Sr2ScNbO6 in P4/mmm; PBE; calculated E_g (direct) 0.952 eV